Simulation summary

| crystal | space group | case | functional | remark | result |
|---|---|---|---|---|---|
| Cu$_2$O(100) with a bridging OH density of 5.6 nm⁻², as a model of the native oxide on Cu | - | reaction [C2H5O]* + Hf(NMe2)4 → NMe2* + [C2H5O]Hf(NMe2)3 (Hf(NMe2)4 = tetrakis(dimethylamido)hafnium) at a full inhibitor layer of ethanol (bound by EtOH + OH* → C2H5O* + H2O; 5.6 per nm²), at a gas pressure of 10 Pa, in a 1.43 nm² simulation cell | transition-state theory on rev-vdW-DF2//r²SCAN+rVV10 | not checked against measurements; a higher saddle may lie on the way; from a constrained structure, not a true saddle; in the adsorbed product the ligand only bridges to the surface; with estimated vibrations | log10(k_−1/s⁻¹) for the reverse step at 250 °C 10.2 |
| elemental silicon | P6$_3$/mmc, #194 | interstitial He at the I3 (T2) stacking fault on (0001), charge state 0, relative to its most stable bulk site | PBEsol on rescaled r²SCAN geometries (VASP) | not checked against measurements | site energy at 0.0 Å from the fault center with 6 Si neighbors -0.003 eV |
| polar Pca2₁ ZrO$_2$ with cation-site fractions of 6.25% Sr and 6.25% Mo | - | at zero stress, single quasirandom Zr$_{28}$Sr$_2$Mo$_2$O$_{64}$ supercell without domain walls, tensor axes: 1 long axis, 3 along P (P = 0 in fluorite) | DFT (r2SCAN) | not checked against measurements; the polar phase is strongly distorted; uncertain, as one strain is very soft | d31 -38.4 pm/V; d32 -19.7 pm/V; d15 -11.1 pm/V; d24 25.3 pm/V |
| BN | F-43m | vacancy of B, charge 0, spin 3/2, about Td symmetry, nucleus: B with 4 N at 1.56 Å, 3.85 Å from the atom with the most spin, mean of 12 alike | hybrid DFT (HSE06) | in a test radical the isotropic part was over 25% off the all-electron value | principal ¹¹B hyperfine coupling constant of smallest magnitude 0.10 MHz; principal ¹¹B hyperfine coupling constant with the second-largest absolute value 0.16 MHz; boron-11 HFC principal value (largest in magnitude) 1.00 MHz; core polarisation term of the ¹¹B isotropic HFCC -0.12 MHz |
| gas-phase ion-pair formation e⁻ + AlMe(NH2) → Al(NH2)⁺ + CH3⁻ + e⁻ | - | - | r²SCAN-D4//ωB97X-D3(BJ) | not checked against measurements | thermochemical onset at 0 K 10.11 eV |
| V_O in amorphous In-Ga-Zn-O (In:Ga:Zn = 1:4:1 at. ratio) | - | number of atoms: 174, sample index: 3 | HSE06 (relaxed in HSE06) + transition-state theory with r²SCAN prefactors | a learned potential made the glass; not checked against measurements | log10 D$_{eff}$ [cm²/s] (T = 100 °C, E$_F$ = CBM, trapping at q = 0) -25.8; log10 D$_{eff}$ [cm²/s] (T = 200 °C, E$_F$ = CBM, trapping at q = 0) -20.4; log10 D$_{eff}$ [cm²/s] (T = 300 °C, E$_F$ = CBM, trapping at q = 0) -16.8; log10 D$_{eff}$ [cm²/s] (T = 400 °C, E$_F$ = CBM, trapping at q = 0) -14.3 |
| yttrium–titanium co-doped tetragonal HfO$_2$ (P42/nmc), on 12.5% and 6.25% of cation sites respectively, with 3.12% of O sites vacant as compensation | - | stress-free, Hf$_{26}$Y$_4$Ti$_2$O$_{62}$ SQS supercell, one configuration | hybrid DFT (HSE06) | not checked against measurements; the tetragonal cell is distorted, and is tetragonal only on average | calculated band-gap energy (counting any defect levels) 5.07 eV |
| isolated slab with 8 metal-atom layers built from bulk P21/c Hf$_{0.5}$Zr$_{0.5}$O$_2$ in the (011) orientation | - | ordering: alternating Hf/Zr planes, biaxial strain: +3%, adsorbates: none | one-shot HSE06 on r²SCAN+rVV10 orbitals and geometries | not checked against measurements; the k-mesh can miss a band edge | depth of the valence band maximum below the higher of the two surface vacuum levels 7.08 eV; IP (surface with the lower vacuum level) 7.01 eV; electron affinity of the surface with the higher vacuum level 1.80 eV; electron affinity E$_{ea}$ of the termination with the lower vacuum energy 1.73 eV; calculated band-gap energy (counting any surface states) 5.28 eV |
| shorted metal-ferroelectric-metal structure of Pca2_1 Hf$_{0.5}$Zr$_{0.5}$O$_2$(001) with Ti-terminated TiN(111) as top and bottom electrodes | - | 8 cation planes thick, ordered alloy, rock-salt TiN strained to fit the film, abrupt single-domain model, polarization counted from cubic fluorite, with 1 O added for each outermost cation at its top interface, polarized away from the top interface | PBEsol on r²SCAN+rVV10 geometries | not checked against measurements; the film became distorted at an interface | through-thickness electric field in the film (positive along P, negative against it) -5.1 MV/cm |
| Σ13 (431)[-111] symmetric tilt grain boundary in CsCl-type RhAl | - | - | LAK + Landauer transport | the same calculation in r2SCAN missed its lab check on pure metals' clean boundaries | specific resistance 5.99 fΩ m²; mean electron reflection probability 70.9 %; specific Landauer conductance (per unit area) 0.1185 ×10¹⁵ S/m² |
| solid Al(C9H11F6N2O)(Me)2 (C9H11F6N2O has SMILES CN(C)CCN=C(C=C([O-])C(F)(F)F)C(F)(F)F) | - | molecular crystal, space group P21/c, 4 formula units per primitive cell, hypothetical packing copied from the In analogue, an ordered model of a disordered crystal | rev-vdW-DF2 | - | density 1.504 g/cm3; length of the unique-axis lattice vector 10.440 Å; lowest non-acoustic phonon frequency at the Gamma point 6 cm^-1 |
| aqueous oxidation of the Si-Si bond of SiH3-SiH3 (a cluster model of silicon) by H2O2 | - | extra explicit H2O: 3, etchant: 1 mol/L, reaction type: multistep oxidation | DLPNO-CCSD(T)/CBS//B3LYP-D4 plus ωB97M-V/SMD solvation | this method missed its lab check; the change with temperature is unreliable | log₁₀(k$_{TST}$/s⁻¹) per bond (80 °C, [etchant] = 1 M) -9.8 |